DFT results

Q: What does ωB97X-D3(BJ) give for gaseous Nb(tBu)F4 (name: (tert-butyl)tetrafluoroniobium)?
A: The Nb-C distance (center to ligand) is 2.130 Å, the shortest Nb-F distance (center to ligand) is 1.852 Å, the longest Nb-F distance (center to ligand) is 1.877 Å, the smallest C-Nb-F angle is 89 degrees, the largest C-Nb-F angle is 115 degrees and the smallest F-Nb-F angle is 89 degrees.